Calculated properties

Y2ScAu (010) surface (Imm2, No. 44), 7.6 Å thick layer; DFT-r2SCAN; work function φ: 3.40 eV
TlInSe, slab model of the (100) surface, ~11 Å thick, indexed on the ordered crystal's axes; DFT-r2SCAN; CBM depth below vacuum: 3.56 eV
CuNi5Se8 (F-43m); MACE-MPA-0 (machine-learned potential); ΔHf: -0.29 eV/atom
V2Mo2Ge3Si5 (Amm2, No. 38), substitutional Zr impurity at the vanadium site (Zr_V) (next to 3 Ge and 7 Si), 1 out of 6; DFT-r2SCAN; DOS within ~0.4 eV of EF: 0.328 states/eV per atom
La2Ni4GeSi3 (P-4m2, No. 115), neutral Ge on the Si site (Ge_Si) (4-fold site), 30-atom host supercell, chemical potentials taken from the elemental phases; DFT-HSE06 (remark: doubtful: it includes the strain energy of another functional's geometry); E_f: 0.14 eV
CdZn2SSe2 (100) surface (I-4m2, No. 119), 10.0 Å thick layer; DFT-r2SCAN; E_vac − E_VBM: 5.87 eV
In2PSb (P21/m); DFT-r2SCAN; volume per atom: 24.3 Å^3/atom
TiCuAl (P-6m2), (11-20) surface, 4.2 Å film; vdW-DF-C09; work function φ: 4.10 eV
WSTe (Pm, No. 6); rVV10; average electron effective mass: 0.57 m_e
Pd2AgGa (110) surface (P4/mmm, No. 123), 8.2 Å thick layer; HSE12s (remark: doubtful: it includes the strain energy of another functional's geometry); E_surf: 1.05 J m⁻²
ZrCoSi (100) surface (P4/nmm, No. 129), 13.0 Å thick layer; v2-sregTM; DOS within ~0.2 eV of EF: 0.697 states/eV per atom
PdTl2F5 (P4/mmm, No. 123), neutral native F interstitial (F_i), simulation box of 32 atoms; MS2 (remark: doubtful: the k-mesh, or the interpolation on it, may be too coarse); DOS within ~0.4 eV of EF: 0.077 states/eV per atom
HfSnS3Te (Cm, No. 8), neutral missing Hf atom (v_Hf) (5-fold site), simulation box of 24 atoms; HSE06+D3(BJ); DOS within ~0.4 eV of EF: 0.040 states/eV per atom
MgZrNi2Bi2 (110) surface (I-42d, No. 122), 6.6 Å thick layer; DFT-r2SCAN; mean nearest-neighbor separation: 2.604 Å; film thickness (nucleus to nucleus): 4.833 Å; smallest interatomic separation: 2.472 Å
BaPd4Ge4 (001) surface (I4/m, No. 87), 7.2 Å thick layer; WC; calculated band gap: 0.00 eV
Cd3Zn5S5Se3 (Cm, No. 8), substitutional Br impurity at the Se site (Br_Se) (next to 2 Cd and 2 Zn), 1 out of 6; DFT (LDA) (remark: doubtful: it includes the strain energy of another functional's geometry); energy of substitution: 0.93 eV
Ba4PtAg2 (P-1); DFT-PBEsol; DOS within ~0.4 eV of EF: 0.617 states/eV per atom
Ga4TeSeS2, neutral missing Ga atom (v_Ga) (next to 1 Ga, 2 S and 1 Se) in a sheet, 32-atom host supercell, chemical potentials taken from the elemental phases; DFT-r2SCAN (remark: doubtful: it includes the strain energy of another functional's geometry); E_f: 3.01 eV
CdSn3O4 (P21/m, No. 11), neutral missing O atom (v_O) (site 4 of 4), 32-atom host supercell, chemical potentials taken from the elemental phases; DFT (LDA) (remark: doubtful: it includes the strain energy of another functional's geometry); E_f: 3.94 eV
zinc-blende BeTe, substitutional Ir impurity at the Be site (Ir_Be), 1 out of 27; DFT-r2SCAN; lattice parameter a: 5.675 Å
Sn3Si8C3 (Cm, No. 8), substitutional Bi impurity at the Sn site (Bi_Sn) (site 2 of 3), 1 out of 9; DFT-PBEsol; lattice parameter a: 5.954 Å; length of lattice vector b: 3.441 Å; unit cell dimension c: 24.71 Å; average distance from the dopant atom to the nearest neighboring atom: 2.687 Å; lattice volume change on a per-atom basis: 1.274 %
CaLaCo4P4 (P4/mmm, No. 123), neutral La on the Co site (La_Co), simulation box of 40 atoms; DFT-HSE06; DOS within ~0.4 eV of EF: 0.291 states/eV per atom; near-EF spin polarization: 6.21 %; net spin magnetic moment per cell: 15.69 Bohr magnetons; maximum local spin moment: 1.483 Bohr magnetons
Mg2CdHgSe4 (Cm, No. 8); DFT-PBEsol; volume per atom: 27.3 Å^3/atom
CaMg3B16 (Pm, No. 6); vdW-DF2; ΔHf: -0.19 eV/atom
NbCrN (P4/nmm), (110) surface, 4.2 Å film; DFT-PBEsol; E_surf: 2.24 J m⁻²
NbTi3O8 (C2/m, No. 12), neutral native O interstitial (O_i), simulation box of 36 atoms; HISS; DOS within ~0.4 eV of EF: 0.145 states/eV per atom
MgInAl (P4/nmm), (100) surface, 7.7 Å film; DFT (LDA); work function φ: 3.95 eV
Ga2B5N6As (Cm), neutral N vacancy (site 5 of 6), 42-atom cell, from the pure elements; r2SCAN+D4 (remark: doubtful: it includes the strain energy of another functional's geometry); E_f: 3.37 eV
B5N4As (Imm2), Cd substituting for B (next to 4 N), 1 in 25; BEEF-vdW; DOS within ~0.4 eV of EF: 0.035 states/eV per atom
Rb2CuF5 (P4/mmm, No. 123), neutral missing Cu atom (v_Cu), simulation box of 32 atoms; DFT-HSE06; calculated HOMO-LUMO gap: 1.276 eV; net spin magnetic moment per cell: 1 Bohr magnetons; maximum local spin moment: 1.280 Bohr magnetons
1T-ZrTe2 (P-3m1), Lu substituting for Zr, 1 in 9; rev-vdW-DF2; energy of substitution: -0.34 eV
Ti6Al2N (P-3m1), Ga substituting for Al, 1 in 6; optB88-vdW; DOS within ~0.4 eV of EF: 1.023 states/eV per atom